Q: What does HSE06 on r2SCAN geometries give for the O atom (of those within 4 Å) whose 1s level changes most at an O vacancy holding one H (charge -1; with two electrons trapped on metals) in indium zinc oxide (amorphous, 1 In per 2 Zn) (remark: such values missed their lab check; a learned potential made the glass; most sites may ionize in a larger cell; some sites include a lasting rearrangement of the glass; most sites are probably less stable than at charge +1)?
A: The mean abs(C_Q) of ¹⁷O over 24 sites is 3.17 MHz, the smallest magnitude of C_Q = e²qQ/h for ¹⁷O among 24 sites is 1.48 MHz, the ¹⁷O C_Q magnitude (max of 24 sites) is 5.62 MHz, the variability (1 SD) in the magnitude of the ¹⁷O QCC (C_Q) across 24 sites is 1.22 MHz, the mean absolute ¹⁷O NQCC (C_Q) for the 3 sites with a first coordination shell of 2 In and 1 Zn is 4.95 MHz and the mean absolute ¹⁷O NQCC (C_Q) for the 7 sites with a first coordination shell of 2 In and 2 Zn is 2.65 MHz.

Q: What does HSE06 give for an Os_Al center in wurtzite AlN (charge -2, spin 3/2, about C3v symmetry, nucleus: N with 3 Al at 1.83 Å and 1 Os at 2.21 Å, 2.21 Å from the atom with the most spin, mean of 3 alike)?
A: The ¹⁴N A-tensor eigenvalue of smallest magnitude is 3.91 MHz, the intermediate-magnitude principal value of the ¹⁴N hyperfine tensor is 4.19 MHz, the ¹⁴N hyperfine A-tensor eigenvalue with the largest absolute value is 5.77 MHz and the core-polarization contribution to the ¹⁴N isotropic hyperfine coupling constant is -1.25 MHz.

Task: estimate the PBEsol result for BN (No. 186) (wurtzite, (0001)[1-100] shear, all other stress components relaxed) (remark: the same calculation in r2SCAN missed its lab check; in r2SCAN an instability sets in before the peak; the crystal gives way abruptly).
Answer: theoretical shear strength at the first true-stress peak 71.3 GPa

Q: What does harmonic transition-state theory on rev-vdW-DF2 give for the reaction AlH(CH3)2* → AlH(CH3)* + CH3* on Al/Rh-terminated RhAl(110) precovered with 3.0 PF3 per nm² (1.01 nm² cell) (remark: this method missed its lab check on clean surfaces' barriers; a bond is so stretched that an adsorbate may be little more than its pieces; the layer rearranges into a higher form than its reference, and a lower one may exist)?
A: The log10 of the reverse rate constant in s⁻¹ at 300 °C, per site at unit coverages is 5.9.

Q: What does rev-vdW-DF2 give for the band of the antisymmetric C-H stretch of CH2 bonded to C and Ir (one mode per cell) at the reacting site after the step Pt(MeCp)Me3 → C9H15Pt* + H* (Pt(MeCp)Me3 dissociates at a C-H bond of the ring's methyl) on uncovered (111) face of iridium (simulation cell of 1.0 nm²) (remark: not checked against measurements; the product may have lower forms)?
A: The infrared intensity I⊥ (per cell, field perpendicular to the surface plane) is 0.1 km/mol.

Task: estimate the r2SCAN result for an O atom (bonded to 4 Zn; 3.05 Å from the defect) at an O vacancy holding one H (charge -1; as H on metal; the missing O was bonded to 1 In and 3 Zn; nearest metals Zn at 1.9 Å, Zn at 2.0 Å, Zn at 2.1 Å, In at 2.6 Å and Zn at 3.1 Å) in indium zinc oxide (amorphous, 1 In per 5 Zn) (remark: not checked against measurements; a learned potential made the glass; metals trap two of the electrons, and in HSE06 such forms are almost never as stable as charge +1; without the cell's charged background, about 0.2 eV higher per unit of positive charge; with the core hole its sign may differ).
Answer: initial-state oxygen 1s core-electron binding energy minus its mean value in the film without defects -0.07 eV and initial-state O 1s core-level shift (CLS) from the same atom's binding energy in the pristine structure -0.10 eV

Q: What does r2SCAN+rVV10 give for a surface Si atom (bonded to 4 Ni and Si, and to Sn of the adsorbate; 0.1 Å above the adsorbate-free surface's top heavy atom) beside intact adsorbed Sn(NMe2)4 on NiSi(010) (clean surface, Pnma indexing, b = shortest axis) (adsorbed at an areal density of 0.44/nm²) (remark: the thin slab distorts; the surface is metastable, as it has a lower form; at best metastable, as a reacted form is lower)?
A: The shortest Si–Ni bond is 2.32 angstrom, the largest bond length d(Si–Ni) is 2.42 angstrom, the d(Si–Si) is 2.47 angstrom and the Si–Sn bond length to the adsorbate is 2.70 angstrom.

Task: estimate the r2SCAN result for Ge on the Al sublattice at the Σ5 (310)[001] symmetric tilt GB of θ-phase CuAl2 (substitutional at the most compressed Al site, one solute per 0.91 nm²) (remark: not checked against measurements).
Answer: ΔE_seg from a substitutional site in bulk CuAl2 (negative = attractive) 0.18 eV

Task: estimate the PBEsol result for a Cl_i center in fluorite CaF2 (at the lowest point of the migration energy curve) (remark: not checked against measurements).
Answer: defect relaxation volume in charge state +1 at EF = E_VBM 27.1 Å^3 and charge-state +1 relaxation volume, Fermi level pinned to the conduction band edge 37.9 Å^3

Q: What does r2SCAN-D4//ωB97X-D3(BJ) give for gaseous MnH (name: manganese monohydride) (remark: a ground state's spin is unsure)?
A: The EA (adiabatic) is 0.72 eV.

Task: estimate the LC-ωPBE-D3(BJ)/SMD//B3LYP-D4 result for the aqueous oxidation of the Si-B bond of SiH2(OH)-BH3⁻ (a cluster model of boron-doped silicon) by H2O2 with HF (3 extra waters included explicitly, relative to the preassociated etchant at 1 M, single-step oxidation path) (remark: this method missed its lab check; the change with temperature is unreliable; another of the molecules may react from a side branch more easily; B3LYP-D4 and ωB97M-V disagree, so the saddle may be misplaced).
Answer: log10 of the Eyring rate constant per bond (s⁻¹) at 80 °C and 1 M preassociated etchant -12.3

Q: What does r2SCAN give for a Cl_i center in PtAl2 (No. 225) (most stable, Cl-for-Pt kick-out, Cl surrounded by 8 Al, host Pt relaxed off lattice sites)?
A: The lowest of the three local vibrational mode energies of Cl (host atoms fixed) is 13 meV, the Cl LVM energy (middle of 3 modes, fixed host) is 13 meV and the vibrational quantum hν of Cl in a rigid host (stiffest of three modes) is 22 meV.